Computed values

[rev-vdW-DF2] pair of identically oriented GaS monolayers stacked as AbbA BccB, sites labeled bottom to top, uppercase for anions, external vertical field D/ε0, upward taken as positive, frozen geometry, potential in the vacuum above minus that below, external linear potential removed (remark: not checked against measurements): electrostatic potential step at -2 V/nm = -2569.6 mV, electrostatic potential step at -1 V/nm = -1292.7 mV, electrostatic potential step at -0.4 V/nm = -527.0 mV, electrostatic potential step at 0 V/nm = -16.5 mV, electrostatic potential step at 0.4 V/nm = 494.0 mV, electrostatic potential step at 1 V/nm = 1259.7 mV
[HSE06 on r²SCAN+rVV10 geometries] 4-layer MoS₂ nanosheet with AbA–BcB–AbA–BcB interlayer registry, sites labeled bottom to top, uppercase for anions, external vertical field D/ε0, upward taken as positive, frozen geometry, potential in the vacuum above minus that below, external linear potential removed (remark: not checked against measurements): electrostatic potential step at -2 V/nm = -4109.8 mV, electrostatic potential step at 0 V/nm = -49.6 mV, electrostatic potential step at 2 V/nm = 4010.8 mV
[DFT-LDA] 180°-twisted bilayer with a lower MoS₂ layer on AbA sites and an upper WS₂ layer on BaB sites, sites lettered from the bottom, anions in capitals, strained to a common lattice, in an applied vertical field D/ε0, positive upward, atoms held fixed, steps are vacuum above minus below, without the applied field's own drop (remark: not checked against measurements): electrostatic potential step at -2 V/nm = -2028.0 mV, electrostatic potential step at -1 V/nm = -993.7 mV, electrostatic potential step at -0.4 V/nm = -373.2 mV, electrostatic potential step at 0 V/nm = 40.5 mV, electrostatic potential step at 0.4 V/nm = 454.1 mV, electrostatic potential step at 1 V/nm = 1074.9 mV
[r²SCAN+rVV10] WSe₂ multilayer with 3 layers ordered AbA, CaC, AbA from bottom to top, sites labeled bottom to top, uppercase for anions, external vertical field D/ε0, upward taken as positive, frozen geometry, potential in the vacuum above minus that below, external linear potential removed (remark: not checked against measurements): electrostatic potential step at -2 V/nm = -3327.3 mV, electrostatic potential step at -1 V/nm = -1663.3 mV, electrostatic potential step at -0.4 V/nm = -665.3 mV, electrostatic potential step at 0 V/nm = 0.0 mV, electrostatic potential step at 0.4 V/nm = 665.3 mV, electrostatic potential step at 1 V/nm = 1663.3 mV